Computed values

## ZrO$_{2}$:Gd (Pca2₁, 12.5% cation-site substitution, 3.12% of O sites vacant for charge balance), (001) thin film under +2% epitaxial strain, equal biaxial, one Zr$_{28}$Gd$_{4}$O$_{62}$ SQS supercell, single-domain, Cartesian 1 along the longest lattice vector of the polar cell, 3 along +P with fluorite as the zero of polarization
PBEsol results
remark: not checked against measurements; a more distorted form of the stress-free polar phase is lower
piezoelectric constant e33: -1.75 C/m²
piezoelectric constant e31: -1.85 C/m²
piezoelectric constant e32: -1.47 C/m²
piezoelectric constant e15: -0.28 C/m²
piezoelectric constant e24: 0.62 C/m²

## a-InGaZnO$_{4}$, reaction Ga-O + CH3OH → Ga-OCH3 + H-O of one molecule with one Ga-O bond, after reaction at one 1.84 Å bond chosen for a low-lying TS, a site with 4 O neighbors on the attacked Ga and 3 Ga on the leaving O, at 114° and 152° to the bond
r2SCAN+rVV10 results
remark: a learned potential made the glass; other bonds change too; the attacked bond doesn't fully break
Bader charge of the attacked Ga: 1.93 e
Bader charge of the leaving O: -1.30 e
Bader charge of the molecule's O: -1.25 e
Bader charge of the transferred H: 0.63 e

## amorphous In-Ga-Zn-O (In:Ga:Zn = 1:2:1), O atom (bonded to 1 In, 1 Ga and 1 Zn at 1.83 to 2.08 Å), undefected host, quenched structure no. 6
LAK on r2SCAN geometries results
remark: such values missed their lab check; a learned potential made the glass
quadrupole coupling C_Q of ¹⁷O: 5.73 MHz

## BN in the cubic F-43m structure with 3.12% of the N atoms replaced by Se (2.7×10²¹ cm⁻³), periodically repeated neutral dopants, lattice constants fixed at the undoped r2SCAN values, no SOC
HSE06 on r2SCAN geometries results
remark: not checked against measurements
shift of the valence band edge on doping (aligned at the host's cores): 0.167 eV
spectral weight kept by the valence band edge: 88 %
share of the valence band edge on Se: 9.6 %
shift of the conduction band edge on doping (aligned at the host's cores): -0.325 eV
spectral weight kept by the conduction band edge: 98 %
share of the conduction band edge on Se: 6.0 %